Calculated properties

Crystal; Space group; Method; Result
SrBeAsH; P3m1; PBEsol+D3(BJ); reciprocal of the direction-averaged inverse hole effective mass 0.577 mₑ
GdCuO2; P63/mmc; PBEsol+D3; magnetic moment 1.8 Bohr magnetons per atom